Simulation summary

With TM, we obtain for Ca₂Ag₃AuGe₂S₄Se₄ in P2 (remark: doubtful: it includes the strain energy of another functional's geometry) a formation energy referenced to the C2 phases of CaAu₂GeS₂Se₂ and CaAg₂GeS₂Se₂ of 8.512 meV per atom.